Calculated properties

At the r²SCAN level, intermetallic V10Fe (space group C2/m) shows a field gradient Vzz (Fe) of 0.61 ×10²¹ V/m² and a field gradient's asymmetry (Fe) of 0.45.
According to r²SCAN, Cu2RhSn (space group P4/mmm) has a field gradient Vzz (Sn) of 8.85 ×10²¹ V/m² and a field gradient's asymmetry (Sn) of 0.00.
According to r2SCAN+U, Cs2Ni(NO3)4 (space group P-1) has a field gradient Vzz (Ni) of -1.06 ×10²¹ V/m², a field gradient's asymmetry (Ni) of 0.94, a quadrupole coupling size (Ni) of 4.15 MHz and a highest NQR line (Ni) of 2.36 MHz.
According to r2SCAN+rVV10, C7H5ONS (space group P2_1) has a field gradient Vzz (O) of 14.8 ×10²¹ V/m², a field gradient's asymmetry (O) of 0.36, a quadrupole coupling size (O) of 9.19 MHz, a highest NQR line (O) of 2.69 MHz, a field gradient Vzz (N) of -6.17 ×10²¹ V/m² and a field gradient's asymmetry (N) of 0.34.
At the r²SCAN level, Ca2RhPtSn4 (space group Amm2) shows a field gradient Vzz (Rh) of -3.25 ×10²¹ V/m² and a field gradient's asymmetry (Rh) of 0.91.
At the r²SCAN level, InPO4 (space group Pnma) shows a field gradient Vzz (In) of -14.0 ×10²¹ V/m², a field gradient's asymmetry (In) of 0.97, a quadrupole coupling size (In) of 262 MHz, a highest NQR line (In) of 40.1 MHz, a field gradient Vzz (P) of 1.35 ×10²¹ V/m² and a field gradient's asymmetry (P) of 0.83.
At the r²SCAN level, BaAgCrSe3 (barium silver chromium selenide) (space group P2_1/m) shows a field gradient Vzz (Ag) of 2.04 ×10²¹ V/m², a field gradient's asymmetry (Ag) of 0.68, a field gradient Vzz (Ba) of -3.25 ×10²¹ V/m², a field gradient's asymmetry (Ba) of 0.40, a quadrupole coupling size (Ba) of 18.5 MHz and a highest NQR line (Ba) of 9.51 MHz.
At the r²SCAN level, intermetallic BaAg7Al5 (space group Imm2) shows a field gradient Vzz (Ba) of 2.58 ×10²¹ V/m², a field gradient's asymmetry (Ba) of 0.43, a quadrupole coupling size (Ba) of 14.7 MHz and a highest NQR line (Ba) of 7.60 MHz.
At the r2SCAN+rVV10 level, Ag(C6H6N4)(PF6) (space group P-1) shows a field gradient Vzz (Ag) of -25.0 ×10²¹ V/m², a field gradient's asymmetry (Ag) of 0.18, a field gradient Vzz (P) of 0.45 ×10²¹ V/m² and a field gradient's asymmetry (P) of 0.75.
At the r2SCAN+U level, Sr3CuSb2O9 (space group C2/m) shows a field gradient Vzz (Cu) of 24.0 ×10²¹ V/m², a field gradient's asymmetry (Cu) of 0.10, a quadrupole coupling size (Cu) of 128 MHz, a highest NQR line (Cu) of 64.0 MHz, a field gradient Vzz (Sb) of 5.32 ×10²¹ V/m² and a field gradient's asymmetry (Sb) of 0.62.
At the r²SCAN level, intermetallic RhCuGa6 (space group Cmmm) shows a field gradient Vzz (Rh) of -1.60 ×10²¹ V/m², a field gradient's asymmetry (Rh) of 0.15, a field gradient Vzz (Cu) of -3.18 ×10²¹ V/m², a field gradient's asymmetry (Cu) of 0.05, a quadrupole coupling size (Cu) of 16.9 MHz and a highest NQR line (Cu) of 8.47 MHz.
At the r2SCAN+rVV10 level, Tl2TeOF4 (space group Cmcm) shows a field gradient Vzz (Te) of -77.5 ×10²¹ V/m², a field gradient's asymmetry (Te) of 0.00, a field gradient Vzz (O) of 13.3 ×10²¹ V/m², a field gradient's asymmetry (O) of 0.01, a quadrupole coupling size (O) of 8.25 MHz and a highest NQR line (O) of 2.48 MHz.